Calculated properties

Q: What does HSE give for neutral V_Sc in In4ScY2La (R-3m) (vs. pure elements, 32 atoms/cell) (remark: doubtful: it includes the strain energy of another functional's geometry)?
A: The E_form is 1.18 eV.

Q: What does r²SCAN give for TiAlPt10P2 (I4/mmm)?
A: The volume is 15.1 Å³ per atom.

Task: estimate the mTASK result for neutral V_In in InSr2 (I4/mmm) (27-atom simulation cell).
Answer: electronic density of states near the Fermi level (within about 0.4 eV) 0.616 states/eV per atom

Task: estimate the AM05 result for Cu substituting for Ag (6-fold site) in Ag2S (Cmcm) (1 in 16) (remark: doubtful: it includes the strain energy of another functional's geometry).
Answer: ΔE_sub -0.06 eV

Q: What does PET-OMAD-S (machine-learned potential) give for a PtWNb6(100) slab (I4/mmm) (d_slab = 6.9 Å)?
A: The surface energy γ is 2.31 J/m2.

Q: What does MACE-MPA-0 (machine-learned potential) give for CoCu9Sb2 (P-3m1)?
A: The volume is 13.8 Å³ per atom.

Task: estimate the r²SCAN result for a (110) film of ZrO2 (about 7 Å thick, with Se for the outermost O).
Answer: electron affinity χ 4.68 eV

Task: estimate the rVV10 result for AlPSe3 (R3).
Answer: hole effective mass (harmonic mean over directions) 0.573 m0, Hill-averaged shear modulus GH 8.77 GPa, modulus of elasticity (Hill average) 24.06 GPa, elastic constant C11 70.87 GPa and elastic constant C12 56.95 GPa

Task: estimate the HISS result for a Zn4Ag3Rh(110) slab (P4/mmm) (d_slab = 8.6 Å).
Answer: theoretical electronic band gap 0.00 eV

Q: What does PET-OMat-S (machine-learned potential) give for neutral Pt_In (next to 12 Pt) in In5Pt11 (P2/m) (supercell of 32 atoms, under platinum-rich conditions)?
A: The E_form is 0.47 eV.

Task: estimate the GGA-PBEsol result for Ca6LiNa2N3Se3 (C2/m) (remark: doubtful: it relaxed to a cell whose proportions differ from the given one's by over 8%).
Answer: volume 19.5 Å³ per atom

Q: What does WC give for Tl13Na3K8 (R-3m)?
A: The electronic density of states near the Fermi level (within about 0.4 eV) is 0.451 states/eV per atom.